First-principles data

* CsGaSe₂ (C2/c): MACE-MPA-0 (machine-learned potential) mean atomic volume 36.7 Å^3/atom
* Ga₅PN₃Sb (R3m): HSE12s mean atomic volume 16.2 Å^3/atom